Calculated properties

BaMnO3 [R3m] was studied in r²SCAN+rVV10, where its largest atomic spin magnetic moment equals 2.564 μB. When BaMnO3 (hexagonal, P63/mmc) is measured, the ordered moment is 3 μB (for Mn, 1.8 K). Within HSEsol, a thin film exposing the (100) face of EuZnSbF (thickness ≈ 8 Å, Bi substituted for the outermost Sb) is found to have a largest atomic spin magnetic moment of 6.738 μB. Within DFT-PBEsol, Ba$_2$TbSbO$_6$ [Fm$\bar{3}$m] is found to have a largest atomic spin magnetic moment of 5.787 μB. A two-dimensional crystal of MnTa$_2$F$_{12}$ was studied in DFT-PBEsol, where its largest atomic spin magnetic moment equals 4.356 μB. Within DFT-HSE06, CaCoO$_2$ [Cmmm] is found to have a largest atomic spin magnetic moment of 2.664 μB. Within TASK, Zn$_2$CrAl$_3$O$_8$ [R$\bar{3}$m] is found to have a largest atomic spin magnetic moment of 2.890 μB. CsFeI$_2$Br [C2/m] was studied in optB86b-vdW+U, where its largest atomic spin magnetic moment equals 3.615 μB. a (110)-oriented Co$_3$In$_2$O$_8$ surface [C2/m] (4.9 Å slab) was studied in HISS, where its largest atomic spin magnetic moment equals 2.295 μB. Within DFT-r2SCAN, a (0001)-oriented hexagonal gadolinium sesquioxide surface (11.7 Å slab) is found to have a largest atomic spin magnetic moment of 6.752 μB. Within DFT-r2SCAN, a (001)-oriented HfTi$_2$VO$_8$ surface [Immm] (9.9 Å slab) is found to have a largest atomic spin magnetic moment of 0.835 μB. Within LDA+U, a (110)-oriented Hf$_2$FePtSb$_2$ surface [I$\bar{4}$2d] (6.6 Å slab) is found to have a largest atomic spin magnetic moment of 2.165 μB. Within r²SCAN+rVV10, Ca$_2$CoCuN$_2$ [Pmmm] is found to have a largest atomic spin magnetic moment of 1.446 μB. Within DFT-r2SCAN, Cu-site Zn (ZnCu) in Fr$_2$CuF$_6$ [Fm$\bar{3}$m] (site fraction 1/4) is found to have a largest atomic spin magnetic moment of 0.506 μB. NiSe2O5 [C2/c] was studied in PBEsol+U, where its largest atomic spin magnetic moment equals 1.785 μB. Within DFT-HSE06, a (100)-oriented Cd$_4$MnS$_4$Se surface [I$\bar{4}$] (9.2 Å slab) is found to have a largest atomic spin magnetic moment of 4.413 μB. Within DFT-PBEsol, a (100)-oriented InMnF$_3$ surface [C2/m] (16.2 Å slab) (remark: not the ground state) is found to have a largest atomic spin magnetic moment of 4.289 μB. a (11$\bar{2}$0)-oriented BaMnP$_2$Se$_8$ surface [P$\bar{3}$] (9.1 Å slab) was studied in WC, where its largest atomic spin magnetic moment equals 3.675 μB. Within WC, ZrCoHg [P$\bar{6}$2m] (remark: doubtful) is found to have a largest atomic spin magnetic moment of 0.354 μB. The (0001) surface of AmCl3 [P63/m] (8.2 Å film) was studied in DFT-HSE06, where its largest atomic spin magnetic moment equals 5.798 μB. Rh$_2$Pd$_{13}$ [P$\bar{1}$] was studied in DFT-PBEsol (remark: doubtful), where its largest atomic spin magnetic moment equals 0.000 μB and its spin polarisation near the Fermi level equals -0.81 %. a (101)-oriented Ruddlesden-Popper Sr$_3$Fe$_2$O$_6$ surface (7.5 Å slab) was studied in DFT-r2SCAN (remark: not the ground state), where its largest atomic spin magnetic moment equals 3.854 μB. Within r²SCAN+D3(BJ)-ATM, KRb2TiCl6 [R-3, no. 148] is found to have a largest atomic spin magnetic moment of 0.877 μB. Within PBEsol+SOC, the (110) surface of K3ReH6 [Fm-3m] (9.0 Å film) (remark: doubtful) is found to have a largest atomic spin magnetic moment of 1.150 μB and a maximum magnitude of the site-projected orbital moment of 0.526 μB. InFeB$_2$O$_6$ [R$\bar{3}$] was studied in DFT (LDA) (remark: not the ground state), where its largest atomic spin magnetic moment equals 4.004 μB.